| Formula | Symmetry | Method | Atomic volume [A^3/atom] |
|---|---|---|---|
| Ag2GeTe3 | No. 9 | DFT (r2SCAN) | 31.3 |